the abstraction reaction SiH(CH<sub>3</sub>)<sub>3</sub> + O → Si(CH<sub>3</sub>)<sub>3</sub> + OH in the gas phase was studied in PW6B95-D3(BJ)//ωB97X-D3(BJ), where its reaction enthalpy at 298 K equals -37.1 kJ/mol.
the gas-phase reaction BCl2(OiPr) → BHCl2 + Me2CO was studied in r²SCAN-D4//PBE0-D3(BJ) (remark: not checked against measurements), where its reaction enthalpy at 298 K equals 188.0 kJ/mol.
Within PBE0-D3(BJ)//ωB97X-D3(BJ), IrH(CO)<sub>4</sub> + OH → Ir(CO)<sub>4</sub> + H<sub>2</sub>O (abstraction, gas phase) (remark: the same calculation in ωB97M-V missed its lab check on transition metals' reaction enthalpies; strong spin-orbit coupling is left out) is found to have a reaction enthalpy at 298 K of -186.8 kJ/mol.
the gas-phase reaction AsH2(tBu) + H2O → AsH(tBu)(OH) + H2 was studied in CCSD(T)//PBE0-D3(BJ) (remark: not checked against measurements), where its reaction enthalpy at 298 K equals 28.9 kJ/mol.
Within CCSD(T)//PBE0-D3(BJ), the gas-phase reaction cyclo[C(CHCH2)CHCHCHCHCH] → cyclo[C(CCH2)CHCHCHCHCH] + H is found to have a reaction enthalpy at 298 K of 431.9 kJ/mol.
the gas-phase reaction YCp3 + NH3 → YCp2(NH2) + CpH was studied in r²SCAN-D4//PBE0-D3(BJ) (remark: not checked against measurements), where its reaction enthalpy at 298 K equals 83.1 kJ/mol.
the gas-phase reaction Zr(NEtMe)4 + NH3 → Zr(NH2)(NEtMe)3 + HNEtMe was studied in ωB97M-V//PBE0-D3(BJ) (remark: not checked against measurements), where its reaction enthalpy at 298 K equals 0.3 kJ/mol, its Gibbs energy of reaction at 298 K and 1 bar equals -11 kJ/mol, its Gibbs energy of reaction at 500 K and 1 bar equals -21 kJ/mol and its Gibbs energy of reaction at 700 K and 1 bar equals -32 kJ/mol.
Within ωB97M-V//ωB97X-D3(BJ), gas-phase ligand exchange between Al(C<sub>2</sub>H<sub>5</sub>)<sub>3</sub> and BH<sub>3</sub> to form AlH(C<sub>2</sub>H<sub>5</sub>)<sub>2</sub> and BH<sub>2</sub>CH<sub>2</sub>CH<sub>3</sub> (remark: not checked against measurements) is found to have a reaction enthalpy at 298 K of -21.4 kJ/mol, a Gibbs energy of reaction at 100 °C and 1 bar of -35.8 kJ/mol, a Gibbs energy of reaction at 200 °C and 1 bar of -40.2 kJ/mol, a Gibbs energy of reaction at 300 °C and 1 bar of -44.7 kJ/mol and a Gibbs energy of reaction at 400 °C and 1 bar of -49.4 kJ/mol.
Within ωB97M(2)//PBE0-D3(BJ), the gas-phase reaction Mo(OiPr)6 + NH3 → Mo(NH2)(OiPr)5 + iPrOH (remark: not checked against measurements) is found to have a reaction enthalpy at 298 K of 59.7 kJ/mol.
the gas-phase reaction Ti(N(CH3)2)2Cl2 → Ti(N(CH3)2)2Cl + Cl was studied in PBE0-D3(BJ) (remark: not checked against measurements), where its reaction enthalpy at 298 K equals 434.5 kJ/mol and its reaction entropy at 298 K and 1 bar equals 140 J/(mol K).
Within PBE0-D3(BJ)//ωB97X-D3(BJ), the gas-phase reaction Hf(CH3)2Cp2 + cyclo[NHSiH2NHSiH2] → Hf(cyclo[NSiH2NHSiH2])(CH3)Cp2 + CH4 (second reactant: a molecular model of a silazane ring of two Si; surface modeled: silicon nitride) (remark: not checked against measurements; a structure keeps a stray imaginary mode) is found to have a reaction enthalpy at 298 K of -139.4 kJ/mol.
the gas-phase reaction MoO2Br2 + SiF(OSiH3)3 → MoO2BrF + SiBr(OSiH3)3 (second reactant: a molecular model of a fluoride; surface modeled: silica) was studied in CCSD(T)//ωB97X-D3(BJ) (remark: not checked against measurements), where its reaction enthalpy at 298 K equals 77.2 kJ/mol.
Within PW6B95-D3(BJ)//ωB97X-D3(BJ), the gas-phase addition RuO4 + Si2H6 → RuO2(SiH3O)2 (remark: not checked against measurements) is found to have a reaction enthalpy at 298 K of -397.6 kJ/mol.
the gas-phase reaction Mo(PF3)6 → Mo(PF3)5 + PF3 was studied in r²SCAN+rVV10//PBE0-D3(BJ) (remark: the same calculation in ωB97M-V missed its lab check), where its reaction enthalpy at 298 K equals 185.6 kJ/mol.
the gas-phase ligand exchange Ru(CH3)Cp(CO)2 + BH3 → RuHCp(CO)2 + BH2CH3 was studied in PW6B95-D3(BJ)//ωB97X-D3(BJ) (remark: not checked against measurements), where its reaction enthalpy at 298 K equals -84.3 kJ/mol.
Within r²SCAN-D4//PBE0-D3(BJ), the gas-phase reaction Zn(C2H5)F → Zn(C2H5) + F (remark: not checked against measurements) is found to have a reaction enthalpy at 298 K of 529.0 kJ/mol.
the gas-phase reaction PH2(tBu) → P(tBu) + H2 was studied in ωB97M-V//PBE0-D3(BJ) in PySCF (remark: not checked against measurements), where its reaction enthalpy at 298 K equals 237.3 kJ/mol.
Within PBE0-D3(BJ), the gas-phase reaction TeH(NEt2) → TeH(NHEt) + C2H4 (remark: not checked against measurements) is found to have a reaction enthalpy at 298 K of 90.2 kJ/mol and a reaction entropy at 298 K and 1 bar of 166 J/(mol K).
the gas-phase reaction BHBr2 → BHBr + Br was studied in ωB97M-V//PBE0-D3(BJ) (remark: not checked against measurements), where its reaction enthalpy at 298 K equals 427.5 kJ/mol.
Within ωB97M(2)//PBE0-D3(BJ), the gas-phase reaction B(OMe)3 → BH(OMe)2 + HCHO (remark: not checked against measurements) is found to have a reaction enthalpy at 298 K of 206.2 kJ/mol.
Within r²SCAN-D4//ωB97X-D3(BJ), the gas-phase ligand exchange HfF4 + AlH(CH3)2 → HfHF3 + Al(CH3)2F (remark: not checked against measurements) is found to have a reaction enthalpy at 298 K of 22.3 kJ/mol.
Within RPBE//PBE0-D3(BJ), the gas-phase reaction SiF2(CH3)2 → SiF2CH3 + CH3 is found to have a reaction enthalpy at 298 K of 358.7 kJ/mol.
the gas-phase silylation AlH(CH3)2 + SiH2Cl2 → Al(SiHCl2)(CH3)2 + H2 was studied in r²SCAN-D4//ωB97X-D3(BJ) (remark: not checked against measurements), where its reaction enthalpy at 298 K equals 0.7 kJ/mol.
the gas-phase reaction Zr(NMe2)3(NEtMe) → Zr(NHMe)(NMe2)3 + C2H4 was studied in ωB97M-V//PBE0-D3(BJ) (remark: not checked against measurements), where its reaction enthalpy at 298 K equals 87.6 kJ/mol, its Gibbs energy of reaction at 298 K and 1 bar equals 35 kJ/mol, its Gibbs energy of reaction at 500 K and 1 bar equals -2 kJ/mol and its Gibbs energy of reaction at 700 K and 1 bar equals -38 kJ/mol.